| Compound | Symmetry | Case | Functional | Result |
|---|---|---|---|---|
| ICl | Cmcm | Br on the I site, sublattice concentration 1/16 | DD-r2SCANH | calculated widest gap near the Fermi level 3.064 eV; calculated gap between filled and empty levels 3.064 eV |
| Ba3La6Co2Cu | P-31m | - | AM05 | density of states within about 0.4 eV of the Fermi level 1.218 states/eV per atom |